Relaxed structures from a DFT study of interstitial H in amorphous In-W-Zn oxide (In:W:Zn = 3:1:2)

They can include metastable forms and reference structures, such as a clean host or a free molecule. Learned potentials proposed many of the starting structures, and made any amorphous part.

A periodic cell (In30O95W10Zn20), relaxed in r2SCAN:
155
Lattice="12.6643 0 0 0 12.6643 0 0 0 12.6643" pbc="T T T"
O 9.143 0.648 0.033
O 4.229 3.213 0.018
O 5.421 9.466 0.03
O 2.124 4.64 0.208
Zn 5.152 1.171 0.341
O 10.5 11.002 0.313
In 1.919 12.032 0.326
In 8.046 2.481 0.384
W 2.364 2.849 0.383
O 5.435 11.889 0.405
O 3.171 1.029 0.522
W 4.938 7.777 0.824
O 8.155 10.105 0.762
In 8.11 5.864 0.946
O 0.759 10.335 1.029
O 9.296 4.111 1.201
W 9.836 9.217 1.324
Zn 10.323 0.204 1.445
O 4.375 6.114 1.486
Zn 12.591 5.238 1.607
In 1.238 8.288 1.561
O 3.372 8.613 1.596
O 6.312 2.099 1.739
In 5.462 4.133 1.66
O 8.994 7.693 1.704
In 6.338 10.567 1.795
O 1.706 2.658 2.032
O 11.741 3.542 2.119
O 1.352 6.354 2.248
O 6.018 8.297 2.308
O 11.367 9.217 2.28
O 9.242 1.892 2.519
O 2.042 11.974 2.497
O 11.747 0.116 2.617
O 6.958 5.363 2.604
Zn 3.039 10.275 2.849
W 10.18 3.393 2.931
O 11.384 6.332 2.892
In 0.04 10.921 2.947
O 9.289 10.313 3.025
O 7.369 12.049 3.112
O 4.003 3.899 3.193
In 3.079 5.804 3.196
In 2.44 1.174 3.334
O 4.84 10.598 3.299
O 1.416 9.281 3.482
In 6.403 1.205 3.636
O 9.537 4.829 3.829
In 6.757 6.936 3.841
O 4.35 0.983 3.995
W 10.557 6.61 4.415
O 8.915 7.323 4.425
W 8.619 11.224 4.396
O 10.921 2.72 4.534
O 4.794 6.201 4.506
In 11.749 0.735 4.682
O 1.087 1.515 4.816
O 6.711 2.917 4.756
O 9.54 12.647 4.772
Zn 0.97 8.067 4.909
O 12.069 11.291 4.883
O 11.625 8.034 4.979
In 5.012 4.093 5.062
O 2.044 6.479 5.071
In 5.237 9.66 5.056
O 6.983 10.904 5.344
O 6.505 8.123 5.486
O 2.155 11.456 5.484
O 9.3 10.021 5.714
Zn 4.263 0.365 5.78
O 10.967 5.58 5.894
O 6.306 0.594 6.026
Zn 1.497 4.995 6.11
Zn 3.816 6.859 6.088
O 3.534 8.837 6.054
In 11.415 9.934 6.207
O 3.332 4.301 6.319
Zn 8.083 8.687 6.482
O 4.558 11.134 6.517
In 10.903 3.393 6.601
O 1.023 9.26 6.733
W 2.575 10.357 6.739
O 11.842 1.278 6.796
O 9.323 2.047 6.824
In 7.299 2.458 6.77
In 1.254 1.78 6.898
O 3.291 1.351 7.047
O 6.121 4.309 6.994
O 0.369 3.773 7.052
W 6.589 11.692 7.182
O 8.496 7.128 7.51
O 8.241 12.177 7.51
O 11.115 8.52 7.713
O 6.838 9.929 7.733
O 0.473 6.218 7.839
O 4.625 6.495 7.797
In 10.442 6.477 7.933
O 11.223 11.335 7.934
In 10.151 0.52 8.018
In 6.779 6.117 7.99
In 4.245 4.289 8.229
O 9.944 4.494 8.172
O 2.265 11.169 8.309
O 5.663 12.498 8.53
In 0.391 8.212 8.739
O 7.535 2.225 8.825
O 2.22 3.805 8.883
In 3.586 0.872 9.03
O 1.427 1.012 8.997
W 0.771 4.796 9.027
Zn 10.453 9.903 9.049
O 4.67 2.602 9.405
Zn 8.701 3.687 9.435
O 2.374 8.321 9.404
In 0.262 11.9 9.351
In 4.36 7.53 9.65
O 6.488 7.611 9.618
O 11.448 0.885 9.75
O 7.094 4.854 9.702
Zn 7.081 9.472 9.658
O 12.174 3.794 9.761
O 11.362 7.051 9.854
O 12.331 9.883 9.902
In 7.025 0.626 9.994
O 9.015 12.573 10.014
O 4.796 9.72 10.105
Zn 0.253 2.015 10.231
O 4.362 5.3 10.244
O 9.039 9.483 10.259
O 1.33 5.827 10.403
O 4.266 12.514 10.73
O 6.779 11.187 10.83
In 5.688 3.649 10.922
Zn 7.164 6.348 10.946
Zn 9.789 7.727 10.896
Zn 10.06 1.279 11.022
O 9.349 3.066 11.213
Zn 2.366 8.848 11.278
Zn 12.446 6.677 11.476
W 4.84 10.937 11.454
O 0.528 11.971 11.46
O 6.5 1.746 11.636
Zn 3.019 5.669 11.574
O 8.982 6.175 11.678
In 8.768 11.257 11.697
O 3.788 7.503 11.821
O 1.183 2.273 11.853
Zn 10.268 4.529 12.021
In 12.211 10.118 12.01
O 3.081 10.523 12
O 0.753 8.202 12.155
O 10.634 8.562 12.454
O 11.831 5.332 12.559
O 6.376 6.973 12.629
O 6.801 4.294 12.652

A periodic cell (HIn30O95W10Zn20, charge +1), relaxed in r2SCAN:
156
Lattice="12.6643 0 0 0 12.6643 0 0 0 12.6643" pbc="T T T"
O 4.188 3.235 0.025
O 5.428 9.433 0.039
O 9.104 0.621 0.073
Zn 5.139 1.128 0.334
O 10.467 10.975 0.332
In 1.907 12.023 0.31
In 8.027 2.465 0.398
W 2.337 2.844 0.417
O 2.093 4.669 0.416
O 5.42 11.852 0.432
O 3.155 1.03 0.46
W 4.969 7.764 0.826
O 8.133 10.047 0.784
In 8.091 5.851 0.951
O 0.729 10.35 0.997
O 9.29 4.105 1.23
W 9.832 9.177 1.336
In 1.32 8.347 1.44
Zn 10.307 0.168 1.466
O 4.365 6.094 1.481
Zn 12.619 5.282 1.608
O 3.404 8.603 1.608
O 6.288 2.059 1.738
In 5.453 4.105 1.679
O 8.999 7.651 1.726
In 6.342 10.554 1.829
O 1.628 2.514 2.021
O 11.768 3.571 2.102
O 6.03 8.246 2.318
O 11.361 9.19 2.287
O 1.25 6.508 2.435
O 9.301 1.879 2.54
O 2.043 11.941 2.491
O 11.745 0.075 2.624
O 6.947 5.334 2.611
W 10.207 3.399 2.91
O 11.318 6.29 2.89
Zn 3.046 10.269 2.897
In 0.032 10.884 2.949
O 9.287 10.294 3.025
O 7.382 12.04 3.127
O 3.931 3.871 3.156
In 3.075 5.793 3.161
O 4.851 10.549 3.335
In 2.389 1.117 3.381
O 1.409 9.266 3.435
In 6.341 1.16 3.653
O 9.529 4.781 3.89
In 6.716 6.881 3.876
O 4.298 0.963 4.021
Zn 0.795 7.681 4.326
W 10.5 6.561 4.42
W 8.644 11.199 4.407
O 10.986 2.704 4.507
O 4.758 6.159 4.526
O 8.87 7.293 4.461
In 11.748 0.689 4.688
O 6.61 2.909 4.734
O 9.556 12.653 4.772
O 1.056 1.44 4.89
O 11.613 7.982 4.938
O 12.105 11.267 4.905
In 4.907 4.036 5.053
O 2.041 6.421 5.055
In 5.235 9.608 5.093
O 7.028 10.834 5.319
O 6.484 8.061 5.537
H 9.277 1.671 5.55
O 2.302 11.417 5.57
O 9.34 9.985 5.699
Zn 4.204 0.29 5.795
O 10.979 5.576 5.919
O 6.298 0.578 6.005
Zn 1.475 4.986 6.139
Zn 3.771 6.825 6.114
O 3.547 8.825 6.213
In 11.463 9.898 6.224
O 3.286 4.261 6.35
O 9.166 2.132 6.397
Zn 8.117 8.63 6.464
O 4.726 11.125 6.503
In 10.939 3.425 6.552
O 11.672 1.332 6.839
In 7.119 2.425 6.789
In 1.213 1.76 6.948
W 2.579 10.308 6.871
O 3.277 1.366 7.047
O 6.062 4.247 7.022
O 0.935 9.511 7.047
O 0.372 3.749 7.077
W 6.596 11.634 7.166
O 8.273 12.178 7.396
O 8.47 7.06 7.516
O 11.072 8.483 7.712
O 4.582 6.416 7.822
O 6.92 9.908 7.764
O 0.519 6.191 7.883
In 10.414 6.429 7.948
In 6.74 6.064 7.992
O 11.142 11.358 7.952
In 10.011 0.557 8.079
O 9.923 4.411 8.127
In 4.202 4.2 8.254
O 2.708 11.268 8.374
O 5.745 12.48 8.537
O 7.994 1.991 8.684
In 0.343 8.198 8.783
O 2.199 3.715 8.941
In 3.58 0.724 8.982
O 1.361 0.932 8.976
Zn 10.375 9.89 9.021
W 0.79 4.776 9.074
O 4.784 2.48 9.337
O 2.364 8.317 9.369
In 0.088 11.927 9.382
Zn 8.741 3.666 9.482
O 6.457 7.522 9.628
O 7.077 4.732 9.682
In 4.325 7.455 9.672
Zn 7.05 9.393 9.68
O 11.376 0.954 9.759
O 12.145 3.818 9.775
O 11.344 7.007 9.853
O 12.259 9.889 9.911
In 7.056 0.62 9.989
O 4.807 9.668 10.132
O 9.017 12.488 10.06
Zn 0.238 2.019 10.223
O 4.31 5.215 10.288
O 9.004 9.424 10.269
O 1.355 5.779 10.466
O 4.298 12.494 10.739
Zn 7.152 6.242 10.935
Zn 9.766 7.693 10.907
O 6.766 11.158 10.85
In 5.62 3.605 10.951
Zn 10.031 1.233 11.09
Zn 2.389 8.865 11.225
O 9.347 3.044 11.259
Zn 12.442 6.67 11.471
W 4.854 10.916 11.456
O 0.468 12.007 11.468
O 6.498 1.727 11.617
Zn 3.015 5.618 11.688
O 8.967 6.127 11.674
In 8.732 11.192 11.724
O 1.196 2.385 11.811
O 3.763 7.471 11.833
In 12.168 10.125 12.003
O 3.077 10.515 12
Zn 10.278 4.512 12.051
O 0.754 8.216 12.088
O 10.623 8.534 12.459
O 11.822 5.356 12.581
O 6.372 6.932 12.612
O 6.786 4.261 12.662

A periodic cell (HIn30O95W10Zn20, charge +1), relaxed in HSE06:
156
Lattice="12.6643 0 0 0 12.6643 0 0 0 12.6643" pbc="T T T"
O 4.191 3.194 0.028
O 5.417 9.439 0.041
O 9.097 0.636 0.081
Zn 5.135 1.136 0.319
O 10.446 10.972 0.323
In 1.893 11.999 0.305
O 3.131 1.006 0.407
In 8.021 2.476 0.382
W 2.337 2.808 0.422
O 2.119 4.622 0.385
O 5.409 11.855 0.419
W 4.976 7.773 0.82
O 8.118 10.072 0.79
In 8.092 5.85 0.961
O 0.713 10.329 1.005
O 9.276 4.094 1.239
W 9.805 9.199 1.339
In 1.34 8.335 1.428
Zn 10.303 0.168 1.472
O 4.361 6.113 1.471
Zn 12.617 5.287 1.607
O 3.405 8.599 1.59
O 6.291 2.072 1.727
In 5.452 4.117 1.663
O 8.984 7.673 1.71
In 6.33 10.58 1.82
O 1.696 2.504 2.049
O 11.767 3.564 2.101
O 6.023 8.247 2.296
O 11.301 9.229 2.311
O 1.278 6.499 2.416
O 2.035 11.929 2.476
O 11.742 0.052 2.637
O 9.328 1.881 2.554
O 6.937 5.357 2.602
W 10.221 3.392 2.915
O 11.334 6.291 2.909
Zn 3.043 10.256 2.876
O 9.222 10.301 3.029
In 0.026 10.868 2.954
O 3.977 3.912 3.164
In 3.1 5.808 3.161
O 7.351 12.059 3.151
O 4.852 10.522 3.321
In 2.369 1.07 3.41
O 1.397 9.25 3.417
In 6.311 1.178 3.634
O 9.55 4.772 3.88
In 6.716 6.911 3.853
O 4.285 0.941 4.019
Zn 0.799 7.661 4.317
W 10.506 6.558 4.424
O 8.88 7.269 4.444
W 8.624 11.212 4.413
O 11.003 2.703 4.506
O 4.781 6.183 4.528
In 11.737 0.677 4.687
O 6.598 2.894 4.737
O 9.55 12.648 4.761
O 1.042 1.402 4.907
O 11.61 7.969 4.947
O 12.099 11.257 4.909
In 4.951 4.079 5.047
O 2.057 6.403 5.043
In 5.237 9.651 5.101
O 7.024 10.874 5.339
H 9.283 1.706 5.533
O 6.499 8.116 5.479
O 2.307 11.403 5.575
O 9.331 10.001 5.689
Zn 4.22 0.323 5.819
O 10.961 5.577 5.919
O 6.285 0.599 6.048
Zn 1.522 4.938 6.112
Zn 3.789 6.841 6.115
O 3.562 8.842 6.212
In 11.453 9.903 6.228
O 3.339 4.265 6.342
O 9.166 2.165 6.375
Zn 8.101 8.638 6.469
O 4.737 11.141 6.517
In 10.943 3.43 6.552
O 11.65 1.332 6.842
In 7.136 2.431 6.783
W 2.584 10.31 6.872
In 1.18 1.732 6.961
O 6.092 4.247 7.027
O 3.234 1.352 7.063
O 0.382 3.736 7.058
O 0.949 9.515 7.053
W 6.603 11.653 7.182
O 8.273 12.195 7.396
O 8.463 7.058 7.514
O 11.082 8.485 7.704
O 4.607 6.416 7.824
O 6.925 9.934 7.772
O 0.506 6.187 7.888
In 10.41 6.437 7.945
In 6.753 6.052 8.018
O 11.144 11.358 7.97
In 10.018 0.547 8.091
O 9.947 4.423 8.128
In 4.222 4.201 8.247
O 2.72 11.261 8.363
O 5.764 12.485 8.554
O 8.015 1.985 8.673
In 0.349 8.202 8.775
O 2.21 3.742 8.907
In 3.566 0.731 8.986
O 1.346 0.91 8.988
Zn 10.388 9.87 9.033
W 0.797 4.777 9.057
O 4.763 2.483 9.335
O 2.366 8.292 9.367
In 0.063 11.923 9.414
Zn 8.753 3.662 9.476
O 6.454 7.511 9.636
O 12.17 3.807 9.748
O 7.08 4.72 9.687
In 4.329 7.444 9.67
Zn 7.05 9.386 9.687
O 11.37 0.947 9.769
O 11.332 7.023 9.845
O 12.267 9.88 9.922
In 7.074 0.63 9.985
O 4.81 9.667 10.145
O 9.01 12.487 10.073
Zn 0.24 2.013 10.237
O 4.323 5.204 10.277
O 9.002 9.428 10.28
O 1.352 5.762 10.452
O 4.29 12.472 10.714
In 5.61 3.596 10.946
Zn 9.769 7.696 10.934
O 6.758 11.163 10.865
Zn 7.141 6.221 10.95
Zn 10.023 1.237 11.099
Zn 2.398 8.858 11.22
O 9.351 3.051 11.262
W 4.852 10.918 11.448
Zn 12.447 6.666 11.454
O 0.446 11.979 11.486
O 6.504 1.735 11.596
Zn 3.023 5.616 11.678
O 8.954 6.133 11.695
In 8.721 11.193 11.723
O 3.774 7.466 11.818
O 1.146 2.356 11.868
In 12.157 10.105 12.016
O 3.082 10.522 11.997
Zn 10.269 4.522 12.074
O 0.761 8.212 12.092
O 10.619 8.546 12.483
O 11.822 5.368 12.582
O 6.362 6.937 12.616
O 6.773 4.266 12.652

A periodic cell (In30O95W10Zn20), relaxed in HSE06:
155
Lattice="12.6643 0 0 0 12.6643 0 0 0 12.6643" pbc="T T T"
O 9.141 0.662 0.037
O 4.232 3.188 0.027
O 5.415 9.471 0.025
O 2.151 4.599 0.204
Zn 5.153 1.178 0.328
O 10.479 11.001 0.302
In 1.907 12.008 0.315
O 3.151 1.01 0.435
In 8.048 2.491 0.371
W 2.366 2.817 0.39
O 5.42 11.889 0.394
W 4.949 7.785 0.813
O 8.139 10.135 0.762
In 8.116 5.862 0.953
O 0.741 10.316 1.035
O 9.29 4.101 1.208
W 9.806 9.241 1.323
Zn 10.324 0.211 1.452
O 4.38 6.137 1.483
In 1.281 8.28 1.537
In 5.467 4.145 1.649
Zn 12.595 5.258 1.605
O 3.383 8.617 1.579
O 6.318 2.109 1.734
O 8.979 7.715 1.681
In 6.325 10.587 1.787
O 1.772 2.625 2.052
O 11.752 3.55 2.132
O 1.38 6.358 2.24
O 6.018 8.303 2.279
O 11.293 9.274 2.307
O 9.28 1.895 2.519
O 2.044 11.966 2.472
O 11.751 0.094 2.629
O 6.953 5.388 2.594
Zn 3.038 10.267 2.839
W 10.2 3.388 2.936
O 11.391 6.338 2.908
O 9.188 10.292 3.036
In 0.034 10.902 2.951
O 7.332 12.069 3.139
O 4.049 3.939 3.2
In 3.102 5.816 3.194
O 4.843 10.571 3.293
In 2.419 1.125 3.367
O 1.407 9.264 3.461
In 6.366 1.22 3.623
O 9.556 4.816 3.82
In 6.753 6.968 3.814
O 4.332 0.969 4.006
W 10.557 6.608 4.416
O 8.919 7.297 4.406
W 8.586 11.23 4.403
O 10.927 2.711 4.537
O 4.817 6.221 4.507
In 11.746 0.72 4.683
O 9.539 12.627 4.749
O 1.079 1.481 4.835
O 6.7 2.897 4.769
Zn 0.969 8.05 4.897
O 12.07 11.278 4.886
O 11.612 8.026 4.984
In 5.055 4.132 5.059
O 2.061 6.464 5.062
In 5.233 9.701 5.074
O 6.519 8.177 5.428
O 6.97 10.941 5.369
O 2.16 11.426 5.475
O 9.284 10.036 5.712
Zn 4.272 0.384 5.81
O 10.95 5.583 5.891
O 6.295 0.607 6.069
Zn 1.545 4.951 6.085
Zn 3.833 6.871 6.087
O 3.549 8.847 6.062
In 11.395 9.936 6.203
O 3.384 4.302 6.313
Zn 8.065 8.692 6.487
O 4.55 11.143 6.542
In 10.907 3.394 6.6
O 1.037 9.238 6.718
W 2.568 10.347 6.735
O 11.836 1.273 6.792
In 7.312 2.457 6.771
In 1.231 1.758 6.914
O 9.334 2.053 6.852
O 0.38 3.763 7.033
O 6.151 4.318 6.994
O 3.254 1.331 7.068
W 6.594 11.71 7.206
O 8.491 7.126 7.508
O 8.237 12.189 7.521
O 11.125 8.52 7.704
O 6.837 9.95 7.74
O 4.649 6.495 7.8
O 0.457 6.213 7.851
In 10.439 6.483 7.931
O 11.224 11.333 7.941
In 10.166 0.516 8.02
In 6.791 6.11 8.011
In 4.27 4.298 8.223
O 9.962 4.503 8.168
O 2.213 11.143 8.289
O 5.677 12.507 8.547
In 0.395 8.216 8.728
O 7.526 2.233 8.819
O 2.234 3.834 8.841
In 3.578 0.902 9.045
O 1.427 0.996 9.018
W 0.78 4.794 9.011
Zn 10.465 9.887 9.055
O 4.66 2.618 9.408
Zn 8.708 3.686 9.429
O 2.374 8.294 9.396
In 0.253 11.89 9.368
O 6.485 7.606 9.622
O 12.201 3.778 9.728
O 7.096 4.85 9.707
In 4.364 7.517 9.651
Zn 7.085 9.468 9.665
O 11.447 0.872 9.753
O 11.348 7.065 9.847
O 12.337 9.874 9.908
In 7.037 0.641 9.993
O 9.005 12.579 10.026
O 4.794 9.716 10.119
O 4.371 5.294 10.238
Zn 0.256 2.002 10.251
O 9.041 9.491 10.267
O 1.327 5.8 10.396
O 4.259 12.488 10.699
O 6.77 11.195 10.84
In 5.686 3.651 10.922
Zn 9.796 7.735 10.922
Zn 10.056 1.282 11.025
Zn 7.16 6.338 10.953
O 9.359 3.073 11.21
Zn 2.376 8.846 11.264
W 4.84 10.939 11.443
Zn 12.452 6.676 11.458
O 0.51 11.945 11.469
O 6.506 1.758 11.623
Zn 3.024 5.662 11.574
O 8.971 6.184 11.697
In 8.757 11.266 11.693
O 3.795 7.498 11.812
O 1.131 2.275 11.908
Zn 10.265 4.539 12.038
In 12.198 10.103 12.02
O 3.086 10.53 11.996
O 0.761 8.203 12.151
O 10.634 8.575 12.477
O 6.796 4.297 12.65
O 11.832 5.349 12.561
O 6.365 6.975 12.626

A periodic cell (In30O95W10Zn20), relaxed in r2SCAN:
155
Lattice="12.6643 0 0 0 12.6643 0 0 0 12.6643" pbc="T T T"
O 9.146 0.663 0.039
O 4.213 3.285 0.026
O 5.453 9.461 0.033
O 10.504 11.023 0.318
In 1.947 12.063 0.315
Zn 5.164 1.159 0.357
In 8.054 2.496 0.383
W 2.373 2.901 0.403
O 2.104 4.721 0.378
O 5.443 11.879 0.434
O 3.186 1.073 0.51
W 4.977 7.791 0.82
O 8.168 10.099 0.761
In 8.122 5.874 0.947
O 0.759 10.389 0.997
O 9.311 4.126 1.214
W 9.858 9.222 1.324
Zn 10.333 0.214 1.45
O 4.385 6.128 1.494
In 1.331 8.373 1.45
Zn 12.62 5.304 1.618
O 3.42 8.638 1.607
O 6.323 2.1 1.746
In 5.485 4.138 1.671
O 9.027 7.692 1.702
In 6.37 10.576 1.822
O 1.67 2.604 2.016
O 11.772 3.587 2.116
O 6.052 8.291 2.308
O 11.394 9.224 2.269
O 1.279 6.522 2.435
O 9.303 1.897 2.517
O 2.073 11.977 2.494
O 11.763 0.122 2.619
O 6.967 5.377 2.605
W 10.215 3.406 2.931
O 11.35 6.312 2.897
Zn 3.067 10.296 2.894
In 0.058 10.931 2.941
O 9.315 10.311 3.016
O 7.41 12.057 3.115
O 3.991 3.894 3.175
In 3.102 5.802 3.176
In 2.455 1.173 3.341
O 4.872 10.582 3.328
O 1.426 9.291 3.437
In 6.42 1.196 3.654
O 9.522 4.82 3.854
In 6.736 6.932 3.863
O 4.364 0.997 3.998
Zn 0.814 7.699 4.329
W 10.506 6.574 4.419
O 8.884 7.324 4.441
W 8.668 11.217 4.405
O 10.966 2.747 4.528
O 4.788 6.192 4.524
In 11.763 0.736 4.689
O 6.71 2.938 4.739
O 1.102 1.509 4.82
O 9.579 12.649 4.784
O 11.631 7.994 4.939
O 12.113 11.292 4.885
In 4.993 4.07 5.066
O 2.062 6.437 5.059
In 5.256 9.662 5.098
O 7.047 10.883 5.333
O 6.498 8.107 5.523
O 2.269 11.448 5.548
O 9.359 10.004 5.704
Zn 4.255 0.345 5.775
O 10.948 5.583 5.913
O 6.345 0.607 6.005
Zn 1.507 4.982 6.127
Zn 3.796 6.866 6.103
O 3.558 8.86 6.186
In 11.491 9.905 6.194
O 3.326 4.272 6.327
Zn 8.104 8.697 6.488
O 4.694 11.169 6.493
In 10.918 3.404 6.611
O 11.849 1.29 6.794
O 9.331 2.076 6.789
In 7.307 2.462 6.758
W 2.585 10.348 6.842
In 1.271 1.796 6.895
O 3.317 1.39 7.035
O 6.114 4.291 6.997
O 0.965 9.496 7.007
O 0.37 3.781 7.067
W 6.602 11.699 7.171
O 8.485 7.121 7.513
O 8.266 12.198 7.485
O 11.1 8.516 7.708
O 6.892 9.941 7.739
O 4.603 6.456 7.808
O 0.494 6.231 7.867
In 10.431 6.484 7.948
O 11.213 11.355 7.925
In 10.136 0.54 7.992
In 6.761 6.11 7.979
In 4.243 4.231 8.236
O 9.954 4.5 8.192
O 2.628 11.297 8.368
O 5.699 12.501 8.536
O 7.573 2.222 8.818
In 0.372 8.225 8.775
O 2.214 3.801 8.894
In 3.587 0.768 8.99
O 1.41 0.992 8.972
Zn 10.427 9.923 9.016
W 0.783 4.813 9.054
O 4.659 2.548 9.418
Zn 8.704 3.698 9.444
O 2.388 8.34 9.376
In 0.194 11.944 9.351
O 6.478 7.6 9.614
O 11.431 0.935 9.739
O 7.079 4.844 9.698
In 4.352 7.491 9.661
Zn 7.081 9.461 9.655
O 12.172 3.821 9.777
O 11.372 7.07 9.864
O 12.314 9.925 9.903
In 7.028 0.643 9.996
O 9.014 12.576 10.024
O 4.801 9.711 10.129
Zn 0.269 2.033 10.216
O 4.338 5.276 10.274
O 9.04 9.488 10.255
O 1.351 5.822 10.446
O 6.786 11.188 10.841
O 4.301 12.521 10.753
In 5.674 3.638 10.921
Zn 7.177 6.335 10.934
Zn 9.79 7.747 10.903
Zn 10.048 1.296 11.021
O 9.357 3.09 11.228
Zn 2.409 8.894 11.228
Zn 12.455 6.704 11.478
W 4.87 10.943 11.46
O 0.535 12.033 11.453
O 6.498 1.75 11.649
Zn 3.024 5.652 11.641
O 8.992 6.184 11.675
In 8.771 11.264 11.701
O 1.245 2.4 11.798
O 3.786 7.506 11.837
Zn 10.29 4.547 12.034
In 12.206 10.17 11.995
O 3.1 10.537 12.018
O 0.779 8.246 12.099
O 10.657 8.585 12.445
O 11.837 5.382 12.584
O 6.39 6.963 12.619
O 6.811 4.296 12.653

A periodic cell (HIn30O95W10Zn20, charge -1), relaxed in r2SCAN:
156
Lattice="12.6643 0 0 0 12.6643 0 0 0 12.6643" pbc="T T T"
O 4.224 3.233 0.013
O 9.17 0.656 0.069
O 5.437 9.441 0.117
O 2.061 4.593 0.194
O 10.573 11.023 0.246
In 1.954 12.036 0.326
Zn 5.204 1.134 0.377
In 8.065 2.492 0.405
W 2.383 2.817 0.391
O 5.531 11.853 0.449
O 3.234 1.012 0.514
O 8.223 10.092 0.724
W 4.892 7.753 0.861
In 8.108 5.902 0.972
O 0.772 10.367 1.021
O 9.303 4.143 1.224
W 9.896 9.233 1.313
O 4.29 6.04 1.41
Zn 10.338 0.125 1.473
Zn 12.618 5.202 1.587
In 1.129 8.286 1.591
O 3.295 8.57 1.559
O 6.316 2.135 1.749
In 5.457 4.153 1.656
O 9.015 7.746 1.753
In 6.445 10.514 1.895
O 1.744 2.612 2.043
O 11.749 3.525 2.1
O 11.466 9.138 2.239
O 1.334 6.346 2.261
O 5.841 8.116 2.395
O 2.066 11.976 2.498
O 11.792 0.16 2.627
O 9.232 1.923 2.557
O 6.959 5.368 2.615
Zn 3.031 10.236 2.832
O 9.642 10.684 2.813
W 10.194 3.401 2.943
O 11.373 6.288 2.897
In 0.044 10.943 2.94
O 7.406 12.204 3.093
O 4 3.904 3.2
In 3.079 5.812 3.193
O 4.815 10.593 3.271
In 2.458 1.145 3.381
H 7.495 9.751 3.366
O 1.406 9.289 3.486
In 6.438 1.286 3.668
O 9.534 4.811 3.87
In 6.764 6.903 3.908
O 4.38 1.038 4.035
W 8.623 11.204 4.221
W 10.569 6.592 4.425
O 10.955 2.732 4.543
O 4.792 6.171 4.531
O 8.915 7.28 4.46
In 11.739 0.733 4.704
O 1.09 1.52 4.838
O 6.732 2.989 4.785
O 9.53 12.588 4.8
Zn 1.004 8.097 4.946
O 12.107 11.299 4.893
O 11.636 8.021 4.964
In 5.319 9.694 5.012
In 4.979 4.075 5.084
O 2.066 6.49 5.085
O 6.991 11.004 5.359
O 9.286 9.939 5.512
O 2.158 11.479 5.453
O 6.47 8.09 5.557
Zn 4.333 0.398 5.815
O 10.997 5.577 5.91
O 3.56 8.872 5.969
O 6.331 0.668 6.084
Zn 1.519 5.019 6.138
Zn 3.858 6.923 6.087
In 11.368 9.94 6.16
O 3.311 4.231 6.352
Zn 8.111 8.672 6.425
O 4.562 11.139 6.512
In 10.924 3.403 6.612
O 1.077 9.259 6.722
W 2.63 10.395 6.699
O 11.859 1.295 6.817
O 9.337 2.071 6.838
In 7.311 2.494 6.806
In 1.284 1.8 6.91
O 6.111 4.324 7.027
O 3.308 1.334 7.072
O 0.386 3.786 7.077
W 6.667 11.696 7.167
O 8.503 7.135 7.509
O 8.299 12.187 7.532
O 11.124 8.531 7.679
O 6.89 9.937 7.736
O 4.603 6.497 7.812
O 0.495 6.226 7.855
In 10.448 6.49 7.938
O 11.216 11.34 7.905
In 10.173 0.544 8.035
In 6.775 6.136 8.005
O 9.97 4.502 8.195
In 4.247 4.278 8.254
O 2.28 11.184 8.28
O 5.692 12.477 8.52
In 0.429 8.243 8.69
O 7.559 2.237 8.859
O 2.227 3.805 8.921
In 3.621 0.825 9.044
O 1.452 1.018 8.999
W 0.78 4.798 9.048
Zn 10.466 9.904 9.029
In 0.291 11.9 9.312
O 4.683 2.576 9.42
O 2.384 8.344 9.424
Zn 8.721 3.702 9.462
O 6.492 7.599 9.624
O 7.109 4.861 9.716
In 4.356 7.522 9.675
Zn 7.078 9.468 9.657
O 11.468 0.874 9.77
O 12.195 3.786 9.794
O 11.354 7.076 9.842
O 12.344 9.892 9.863
In 7.024 0.619 10
O 9.029 12.599 10.032
Zn 0.28 2.001 10.247
O 9.052 9.484 10.234
O 4.855 9.694 10.174
O 4.368 5.275 10.262
O 1.337 5.837 10.416
O 6.813 11.181 10.842
O 4.321 12.487 10.758
In 5.704 3.633 10.931
Zn 9.775 7.737 10.886
Zn 7.136 6.339 10.982
Zn 10.08 1.283 11.053
O 9.374 3.075 11.237
Zn 2.383 8.845 11.314
O 0.616 11.951 11.411
Zn 12.446 6.701 11.452
W 4.895 10.922 11.522
Zn 3.033 5.644 11.62
O 6.52 1.736 11.657
O 8.972 6.202 11.702
In 8.801 11.26 11.686
O 3.772 7.48 11.801
O 1.198 2.192 11.884
Zn 10.262 4.555 12.048
In 12.26 10.137 11.971
O 3.127 10.515 12.037
O 0.741 8.221 12.157
O 10.643 8.575 12.437
O 11.817 5.384 12.564
O 6.817 4.299 12.654
O 6.362 6.968 12.663
